First-principles data

Compound & Space group & Case & Functional & Remark & Volume [Å³ per atom] \\
\hline
AlBP$_2$ & P3m1 & - & DFT-LDA & - & 15.4 \\
Ti$_3$Ta$_3$Al$_2$C$_4$ & P3m1 & - & r²SCAN & - & 13.0 \\
CsPbBr$_2$I & Pmmm & - & PET-MAD-S 1.6 (machine-learned potential) & - & 44.7 \\
AlB3N4 & Imm2 & - & r2SCAN+D3(BJ) & - & 10.3 \\
Sr2HfZrO6 & C2/m & - & MS2 & - & 13.7 \\
Sb$_4$S$_3$Te$_3$ & C2/m & - & PBE+D3(BJ) & - & 28.2 \\
LaInSTe & R3m & - & GGA-PBEsol & - & 31.4 \\
ScTaCd$_2$As$_2$ & F222 & - & DFT-LDA & - & 18.1 \\
SrRu$_2$TiO$_6$ & P4/mmm & - & GGA-PBEsol & doubtful & 11.3 \\
BaReO$_3$ & P6$_3$mc & (0001) in-plane biaxial strain of -1% & GGA-PBEsol & - & 15.0 \\
PtNiGeSi & Pmc2$_1$ & - & SevenNet-0 (machine-learned potential) & - & 14.5 \\
NiAl$_5$ & C2/m & (001) in-plane biaxial strain of +1.5% & PET-OMat-S (machine-learned potential) & - & 15.0 \\